Computed values

At the BEEF-vdW level, the (0 1 0) surface of CuNi3Sn2Sb [Cm] (4.0 Å film) shows a calculated band gap Eg of 0.00 eV.

At the DFT-LDA level, the (1 1 0) surface of Mo2IrCo [P4/mmm] (7.6 Å film) shows a calculated band gap Eg of 0.00 eV.

At the HSE12s level, HfTaGaC [P-3m1] shows a calculated band gap Eg of 0.00 eV.

Experiment gives bulk Ca3N2 (α, anti-bixbyite, Ia-3) a band gap of 1.55 eV. At the WC level, the (10-11) surface of Ca3N2 [P-3m1] (14.8 Å film) shows a calculated band gap Eg of 0.99 eV.

According to DFT (PBEsol), KCd2Zn2As3 [R-3m] has a calculated band gap Eg of 0.00 eV.

At the GW (G0W0@HSE06) level, BaSr3O3 [R3m] shows a calculated band gap Eg of 1.02 eV.

According to hybrid DFT (HSE06), the (1 0 0) surface of CaNbBi2O8 [Cmmm] (10.4 Å film) has a calculated band gap Eg of 0.00 eV.

According to hybrid DFT (HSE06), the (1 0 0) surface of TiTaNbMo6 [Fmm2] (9.1 Å film) has a calculated band gap Eg of 0.00 eV.